[HISS] α-quartz SiO2 in P3221, B on Si's site next to Ge on Si's site, net spin 1 μB at charge -2 and 0 μB at charge -3, in a metastable form at charge -3 (remark: one charge is never the lowest (negative U); the pair isn't bound at some charges; an unsure charge correction; this method missed its lab check): (2−/3−) CTL above the VBM = 7.89 eV, (2−/3−) CTL below the CBM = 1.09 eV
[r²SCAN] 4H-carborundum in P63mc, phosphorus–carbon complex (P_C–C_i), cubic-like C lattice site (k), N↑ − N↓ = 1 at charge +2 and 0 at charge +1 (moments in μB), local-minimum but not lowest-energy structure at charge +1 (remark: the pair isn't bound at some charges; this method missed its lab check): (2+/+) CTL above the VBM = 0.87 eV, (2+/+) CTL below the CBM = 1.74 eV
[G₀W₀@r²SCAN + r²SCAN relaxation energies] orthorhombic Si2CN4 (silicon carbodiimide nitride) in Aea2, gadolinium replacing carbon (Gd_C) (remark: a charge may not be stable; the host's gap may be too narrow; not converged with the cell's size; not checked against measurements; 4f levels left out): (2+/+) CTL above the VBM = 2.28 eV, (+/0) CTL above the VBM = 2.58 eV
[r²SCAN+rVV10 + spin-orbit coupling] an adatom of Pt on free-standing monolayer GaS (remark: an unsure charge correction; such values missed their lab check): (−/2−) CTL above the VBM = 3.10 eV, (−/2−) CTL below the CBM = -0.30 eV, (-1/-2) charge transition level relative to the vacuum level = -3.39 eV
[HSE] InGaZnO4 in P2/m, Al on Zn's site next to a vacancy of Zn, with its cations ordered, net spin 1 μB at charge 0 and 0 μB at charge -1 (remark: one charge is never the lowest (negative U)): acceptor ionization energy (0/−) = 0.84 eV, (0/−) CTL below the CBM = 2.18 eV
[HSEsol] beta-gallium sesquioxide in C2/m, calcium–fluorine complex (Ca_Ga–F_O), most stable geometry for each charge state (remark: not checked against measurements): (+/0) CTL above the VBM = 0.40 eV, pressure dependence of the (+1/0) level above EV, d(ET − EV)/dP = 11 meV/GPa, pressure coefficient of the (+1/0) transition level relative to the conduction band, as depth below the CBM = 34 meV/GPa
[DD-RSH-CAM] Ta3N5 in Cmcm, Pb on Ta's site, on the 8f site with 6 N neighbours at a mean 2.09 Å (remark: spin-orbit coupling matters here, and is left out; a charge may not be stable; this method missed its lab check): (−/3−) CTL above the VBM = 2.25 eV, (−/3−) CTL below the CBM = 0.06 eV
[DD-RSH-CAM] 3R-MoS2 in R3m, Gd on Mo's site (remark: the carriers may be the host's own; this method missed its lab check; 4f levels left out): (−/2−) CTL above the VBM = 0.64 eV, (−/2−) CTL below the CBM = 0.68 eV
[HISS] GaAs (gallium monoarsenide), palladium replacing gallium (Pd_Ga), total magnetization (μB): 2 for q = +1, 3 for q = 0 (remark: the spin is unsure; this method missed its lab check): (+/0) CTL above the VBM = 0.07 eV, donor ionization energy (+/0) = 1.65 eV
[HSE] monoclinic hafnium(IV) oxide, oxygen divacancy (Vac_O–Vac_O), 4-fold Hf-coordinated O site (mean distance 2.20 Å) and 4-fold Hf-coordinated O site (mean distance 2.20 Å), total magnetic moment 0 μB for q = -2 and 1 μB for q = -3 (remark: the spin is unsure): (2−/3−) CTL above the VBM = 5.64 eV, (2−/3−) CTL below the CBM = 0.08 eV
[rev-vdW-DF2] In on Se's site in free-standing monolayer 1T-PtSe2 (remark: an unsure charge correction; such values missed their lab check): (−/2−) CTL above the VBM = 2.10 eV, (−/2−) CTL below the CBM = -0.79 eV, (-1/-2) charge transition level relative to the vacuum level = -3.76 eV
[HISS] hexagonal lanthanum sesquioxide in P-3m1, oxygen interstitial (O_i), spin magnetic moments of 0 and 1 μB in charge states 0 and -1, respectively, metastable in charge state -1 (remark: one charge is never the lowest (negative U); the host itself traps this carrier about as well; this method missed its lab check): acceptor ionization energy (0/−) = 5.63 eV, (0/−) CTL below the CBM = 0.26 eV